Simulation summary

At the LAK on r²SCAN geometries level, a Zn atom (bonded to 5 O at 1.97 to 2.17 Å) in amorphous Ga-Zn oxide (Ga:Zn = 1:2) (defect-free, quenched sample 3) (remark: such values missed their lab check; a learned potential made the glass) shows a QCC C_Q for Zn-67 of 28.7 MHz.